## SnMg$_{4}$Ge (#123)
DFT (r2SCAN) results
V/N: 24 Å3/atom